Calculated properties

C14 Laves phase ScTc2 (P63/mmc), (10-10) slab, slab thickness = 9.0 Å
functional: DFT (r2SCAN)
electron work function: 3.59 eV

KAgO2 (Pmmm), neutral point defect V_Ag, 32-atom host supercell
functional: hybrid DFT (HSE06)
remark: doubtful
computed widest DOS gap near the Fermi level EF: 0.890 eV

HfTiS4 (P21), (100) surface, 17.4 Å film
functional: DFT (LDA)
remark: doubtful: it includes the strain energy of another functional's geometry
γ_surf: 0.74 J/m²

Ti2TaSi5Ge (P1)
functional: DFT-PBEsol
atomic volume: 14.2 A^3/atom

MgRuGa, thin film exposing the (110) face, ~14 Å thick, outermost Ga replaced by Sn
functional: DFT-PBEsol
electron work function: 4.38 eV

In3GaP4 (Pm-3m)
functional: DFT (r2SCAN)
mass per unit volume: 5.620 g cm⁻³
average nearest-neighbor distance ⟨dNN⟩: 2.709 Å
cell length a: 5.417 Å
mean interatomic distance between indium and its 6 nearest neighbouring atoms: 2.709 Å
mean interatomic distance between gallium and its 6 nearest neighbouring atoms: 2.709 Å

MgZnGa4Se6Te2 (C2)
functional: TASK
effective mass of electrons: 0.24 m_0

Co2NiAl (R3m), (11-20) surface, 6.4 Å film
functional: DFT-PBEsol
electron work function: 4.48 eV

IrB3 (P-6m2), neutral point defect V_B (4-fold site), 72-atom host supercell
functional: DFT-PBEsol
electronic density of states near the Fermi level (within about 0.4 eV): 0.442 states/eV per atom

Ca4IrPt (C2/c), (001) slab, slab thickness = 10.5 Å
functional: DFT (LDA)
remark: doubtful: it includes the strain energy of another functional's geometry
γ_surf: 1.15 J/m²

Ca2CuGa3Al4 (C222), point defect Hg_Ga (5-fold site), on 1 of 9 sublattice sites
functional: GAM
substitution energy E_sub: 0.93 eV

BaPt4Ge12 (Im-3), point defect Zn_Pt, on 1 of 8 sublattice sites
functional: DFT (r2SCAN)
cell length a: 8.728 Å
mean dopant-site bond length (CN = 6): 2.592 Å
per-atom volume change ΔV/V0: 0.342 %

MnCr2GeS6 (R3)
functional: DFT (r2SCAN)
maximum local spin moment: 4.340 μB

ScSeS (P-1), (100) slab, slab thickness = 11.2 Å
functional: HISS
remark: doubtful: it includes the strain energy of another functional's geometry
γ_surf: 0.74 J/m²

Ti3CN2 (P4/nmm), neutral point defect V_Ti (next to 6 N), 48-atom host supercell
functional: DFT-PBEsol
electronic density of states near the Fermi level (within about 0.4 eV): 0.308 states/eV per atom

Bi4V2O11 (P-1)
functional: DFT (r2SCAN)
cell length a: 5.665 Å
b: 5.674 Å
lattice constant c: 8.168 Å

Sc4ZrCu5 (P4/mmm), (101) surface, 12.6 Å film
functional: DFT (r2SCAN)
electron work function: 3.59 eV

Ta3IrRh2 (P4/mmm), (101) slab, slab thickness = 5.5 Å
functional: DFT-PBEsol
electronic density of states near the Fermi level (within about 0.2 eV): 1.035 states/eV per atom

sanmartinite (ZnWO4), point defect Zr_W, on 1 of 8 sublattice sites
functional: DFT (r2SCAN)
cell length a: 4.684 Å
b: 5.726 Å
lattice constant c: 4.938 Å
mean dopant-site bond length (CN = 6): 2.103 Å
per-atom volume change ΔV/V0: 0.752 %

TiV2Mn (Immm), (100) slab, slab thickness = 8.8 Å
functional: WC
electronic density of states near the Fermi level (within about 0.2 eV): 1.055 states/eV per atom
spin polarization near EF: 21.51 %
maximum local spin moment: 2.741 μB

ZnGaSnSb3 (Imm2), neutral Sb-on-Sn antisite, 30-atom cell, from the pure elements
functional: MS-B86bl
remark: doubtful: it includes the strain energy of another functional's geometry
E_form: 0.78 eV

BeHg3S4 (I-42m), (100) slab, slab thickness = 14.0 Å
functional: r2SCAN+D3(BJ)
electron affinity (EA): 5.67 eV

TaSe2 (P-6m2), point defect P_Se (site 1 of 4), on 1 of 24 sublattice sites
functional: rVV10
substitution energy E_sub: 1.18 eV

Co2PtTe6 (P-31m), (11-20) slab, slab thickness = 13.4 Å
functional: PBEsol+DMFT
highest long-lived on-site d-electron moment in the paramagnetic (PM) phase: 0.213 μB
largest instantaneous d-electron local moment: 1.399 μB
QP mass enhancement: 1.173